Computed values

According to r2SCAN+SOC, Ge5Si5C2 [P1] has a density of states within about 0.4 eV of the Fermi energy of 0.110 states/eV per atom. According to r2SCAN+rVV10, antiperovskite CCo$_3$Mg has a density of states within about 0.4 eV of the Fermi energy of 0.642 states/eV per atom, a spin polarization near E$_F$ of -0.39 % and a largest atomic spin magnetic moment of 0.828 μB. At the r2SCAN meta-GGA level, a neutral Na vacancy in Fe$_2$Na$_2$OSe$_2$ [I4/mmm, no. 139] (35 atoms per supercell) shows a density of states within about 0.4 eV of the Fermi energy of 0.364 states/eV per atom, a spin polarization near E$_F$ of -66.93 %, a total magnetization of the cell of 41 μB and a largest atomic spin magnetic moment of 3.574 μB. According to DFT (PBEsol), a neutral Sn vacancy in BaSrZn$_2$Sn$_2$ intermetallic [P$\bar{3}$m1, no. 164] (24 atoms per supercell) has a density of states within about 0.4 eV of the Fermi energy of 0.423 states/eV per atom. At the r2SCAN+rVV10 level, a C-for-N substitution in copper palladium nitride (PdCu$_3$N) [Pm$\bar{3}$m, no. 221] (1 out of 8) shows a density of states within about 0.4 eV of the Fermi energy of 0.131 states/eV per atom. At the DFT (PBEsol) level, a Gd-for-Y substitution in AlB2-type yttrium diboride [P6/mmm, no. 191] (1 out of 18) shows a density of states within about 0.4 eV of the Fermi energy of 0.365 states/eV per atom, a spin polarization near E$_F$ of -1.16 %, a total magnetization of the cell of 7.164 μB and a largest atomic spin magnetic moment of 6.966 μB. According to vdW-DF2, a Si-for-S substitution in 2H-tantalum disulfide [P6$_3$/mmc, no. 194] (1 out of 16) has a density of states within about 0.4 eV of the Fermi energy of 0.658 states/eV per atom. At the r2SCAN meta-GGA level, an As-for-O substitution (6-fold site) in T′-phase lanthanum cuprate (1 out of 20) shows a density of states within about 0.4 eV of the Fermi energy of 0.155 states/eV per atom. According to DFT (PBEsol), CaY2AlO [P4/mmm] has a density of states within about 0.4 eV of the Fermi energy of 0.426 states/eV per atom, a G$_{Hill}$ of 57.69 GPa, an E$_{VRH}$ of 139.4 GPa, a single-crystal elastic constant C11 of 164.5 GPa, a single-crystal elastic constant C12 of 49.05 GPa and a single-crystal elastic constant C13 of 38.10 GPa. At the OFR2 level, a neutral Zr-on-Ti antisite in ScZrTiAl [P4/nmm] (32-atom cell) shows a density of states within about 0.4 eV of the Fermi energy of 1.018 states/eV per atom. At the DFT (PBEsol) level, neutral Nb on the Co site in L21 AlCo$_2$Nb (32 atoms per supercell) shows a density of states within about 0.4 eV of the Fermi energy of 0.646 states/eV per atom, a total magnetization of the cell of 11.69 μB and a largest atomic spin magnetic moment of 0.935 μB. According to rev-vdW-DF2, Ta$_2$Mo intermetallic [I4/mmm, no. 139] has a density of states within about 0.4 eV of the Fermi energy of 0.922 states/eV per atom. According to DFT-LDA, Ca3Au6Si5Ge [Fmm2] has a density of states within about 0.4 eV of the Fermi energy of 0.286 states/eV per atom. According to HSE06 hybrid DFT, a neutral Hf vacancy in Sc$_4$Hf$_3$ZrN$_8$ (scandium hafnium zirconium nitride) [R$\bar{3}$m, no. 166] (32 atoms per supercell) has a density of states within about 0.4 eV of the Fermi energy of 0.139 states/eV per atom. According to r2SCAN meta-GGA, a Zn-for-Ni substitution in NiAlGe (nickel aluminum germanide) [F$\bar{4}$3m, no. 216] (1 out of 8) has a density of states within about 0.4 eV of the Fermi energy of 0.273 states/eV per atom. According to DFT (PBEsol), Cd substituting for Mg in MgIrZn2 [I-4m2] (1 in 9) has a density of states within about 0.4 eV of the Fermi energy of 0.361 states/eV per atom.